Computed values

## Ba6Sr2Pd (Fm-3m, cubic), (111) surface, 7.2 Å film
N12 results
work function Φ: 2.00 eV

## Zr6Ru5Pd (Immm, orthorhombic), (001) surface, 6.9 Å film
vdW-DF3-opt2 results
remark: doubtful: it includes the strain energy of another functional's geometry
surface formation energy: 2.30 J m-2